First-principles data

| Formula | Space group | Case | observed | Theory | Remark | Ionization energy [eV] |
|---|---|---|---|---|---|---|
| CaZnO2 (calcium zinc oxide) | P3121 | (10-10) face, slab thickness = 15.7 Å | - | PBEsol+D3(BJ) | - | 4.43 |
| HgZnO2 | I-42d | (110) surface, 7.0 Å film | - | r²SCAN | - | 6.28 |
| Ba2Zn2SiSn (11-20) | P-6m2 | slab thickness = 4.5 Å | - | LDA | - | 2.66 |
| SnPt3S2Se6 | - | 2D sheet | - | BEEF-vdW | doubtful | 5.91 |
| Rb2TeO2F4 (101) | I4/m | slab thickness = 10.2 Å | - | HISS+SOC | - | 8.36 |
| Sr2ZnPBi | P21/m | (010) surface, 4.5 Å film | - | PBEsol+D3(BJ) | - | 4.05 |
| In3Ga2PAs4 (010) | Cm | slab thickness = 8.3 Å | - | LDA | - | 5.17 |
| BiAsS3 (001) | Pnma | slab thickness = 19.5 Å | - | HISS | - | 6.17 |
| Fr5HF4 | I4/m | (001) surface, 6.1 Å film | - | HSE | - | 3.81 |
| In4GeS3 (100) | Pmmn | slab thickness = 5.5 Å | - | HISS | doubtful: this k-mesh is coarse for a metal | 5.09 |
| CsO (cesium oxide) | Cmce | (110) face, slab thickness = 13.3 Å | - | r2SCAN+D4 | - | 2.03 |
| VNbO4 (vanadium niobium oxide) | P2/c | (001) face, slab thickness = 7.5 Å | - | HSE | - | 6.33 |
| Na4SnSe4 (sodium tin selenide) | P-421c | (001) face, slab thickness = 10.9 Å | - | GGA-PBEsol | - | 5.64 |
| Ag2SnSe2Te (010) | Cmc21 | slab thickness = 11.3 Å | - | HISS | - | 6.06 |
| ZnPbF6 | R-3 | (10-10) surface, 4.6 Å film | - | r²SCAN | - | 8.82 |
| CdS (cadmium sulfide) | R3m | (11-20) face, slab thickness = 8.2 Å | CdS (phase not stated): ionisation energy 7.26 eV (photothreshold) | r²SCAN | - | 6.32 |